First-principles data

UBr3F [C2/m] | r2SCAN+rVV10 (remark: the magnetic order is undecided) | net moment: 0.4 μB/atom
tetragonal zircon BiVO4 [I41/amd] | r2SCAN+rVV10 | energy of formation: -2.2 eV/atom